## RhPr3Te4(021) surface (Cc, #9)
r²SCAN+rVV10 results
remark: may be polar
surface energy: 0.90 J/m2